Computed values

Calculations on CeCuS2 (P2_1/c) with r2SCAN yield a depth of the other spin channel's band edge below the valence band maximum of 0.79 eV and an E_CBM(opposite spin) − E_CBM of 0.23 eV.
With r2SCAN, we obtain for Eu(CO3)F (C2) a depth of the other spin channel's band edge below the valence band maximum of 0.24 eV and an E_CBM(opposite spin) − E_CBM of 4.19 eV.
With r2SCAN+U, we obtain for CaY3Ti4O12 (P1) a depth of the other spin channel's band edge below the valence band maximum of 0.11 eV and an E_CBM(opposite spin) − E_CBM of 0.01 eV.
With r2SCAN+U, we obtain for BaNpO2(PO4)·H2O (P21/c) a depth of the other spin channel's band edge below the valence band maximum of 0.07 eV and an E_CBM(opposite spin) − E_CBM of 0.06 eV.
Calculations on BaCaAmSbO6 (C2/c) with r2SCAN yield a depth of the other spin channel's band edge below the valence band maximum of 2.49 eV and an E_CBM(opposite spin) − E_CBM of 1.54 eV.
Calculations on GdYCBr2 (P3m1) with r2SCAN+rVV10 yield a depth of the other spin channel's band edge below the valence band maximum of 0.11 eV and an E_CBM(opposite spin) − E_CBM of 0.35 eV.
Calculations on K5MnCl8 (Cmmm) with r2SCAN+U+rVV10 yield a depth of the other spin channel's band edge below the valence band maximum of 0.61 eV and an E_CBM(opposite spin) − E_CBM of 2.65 eV.
With r2SCAN, we obtain for Sr2RuIrO6 (R-3) a depth of the other spin channel's band edge below the valence band maximum of 0.03 eV and an E_CBM(opposite spin) − E_CBM of 0.69 eV.
Calculations on Cs3MnF7 (P4/mbm) with r2SCAN+U yield a depth of the other spin channel's band edge below the valence band maximum of 0.00 eV and an E_CBM(opposite spin) − E_CBM of 0.63 eV.
With r2SCAN+U, we obtain for Fe2ScO2(BO3) (Pbam) a depth of the other spin channel's band edge below the valence band maximum of 0.16 eV and an E_CBM(opposite spin) − E_CBM of 0.21 eV.
Calculations on Eu2Te4O11 (C2/c) with r2SCAN yield a depth of the other spin channel's band edge below the valence band maximum of 0.09 eV and an E_CBM(opposite spin) − E_CBM of 3.44 eV.
Calculations on PuTiBr6 (C2/m) with r2SCAN+U+rVV10 yield a depth of the other spin channel's band edge below the valence band maximum of 1.43 eV and an E_CBM(opposite spin) − E_CBM of 0.84 eV.